DFT results

O interstitial in low-density amorphous InGaZnO<sub>4</sub> (5.53 g/cm³), at a site where it rests at charge 0 as a peroxide ion, with O bonded to Zn at 2.05 Å, Zn at 2.05 Å, Zn at 2.35 Å, and O bonded to Zn at 2.14 Å, In at 2.20 Å, In at 2.26 Å by HSE06 (relaxed in HSE06) (remark: a learned potential made the glass; not checked against measurements, and a related check on crystals missed; one site in one model) → effective correlation energy U -0.44 eV
interstitial H near the interface of nitrided SiO2 on 4H-SiC(11-20), 6.8 Å into the 4H-SiC from interface 2, bonded to 1 C at charge +1, bonded to 4 Si at charge -1 by TASK (remark: one site in one model; the same calculation in HSE06 missed its lab check) → effective correlation energy U for defect charge q = 0 -1.47 eV